## Ti5Si3 in P63/mcm, jump of one host Si atom into a neighboring Si vacancy, 3.88 Å jump with fractional vector 0, -0.39, 0.5
RPBE + a wind-force scattering model results
remark: the same calculation in r2SCAN missed its lab check; may be far off, as the crystal has few carriers; not relaxed in its magnetic state; the calculated sign isn't robust; its sign is often wrong in transition metals; the jump passes through an intermediate minimum
wind effective charge–resistivity product K for current along the hop direction (negative if the atom is pushed with the electrons): -146 uOhm cm